cubic GaSb(110)/zinc-blende AlSb(110) stack by r2SCAN+rVV10 with HSE06 band edges (remark: this method missed its lab check) → conduction band offset E_c(GaSb) − E_c(AlSb) -0.42 eV [experimental value: the interface of GaSb with AlSb: conduction band offset = 0.49 eV (AlSb's edge is the higher)]
cubic GaSb(100)/chalcopyrite CuAlTe2(001) stack, coincidence cell 2 by r2SCAN+rVV10 with HSE06 band edges (remark: not checked against measurements) → valence band offset E_v(GaSb) − E_v(CuAlTe2) 0.42 eV, conduction band offset E_c(GaSb) − E_c(CuAlTe2) -1.08 eV
orthorhombic ScAlN2(010) [wurtzite (10-10)] on top of tetragonal K2PdCl4(111) by r2SCAN+rVV10 → separation work 1.42 J m-2, shortest interatomic distance across the interface 2.02 Å, interface dipole -0.95 eV
hexagonal TaSi2(10-10) on top of trigonal Si3N4(10-10) by r2SCAN+rVV10 → shortest interatomic distance across the interface 1.74 Å, interface dipole -0.19 eV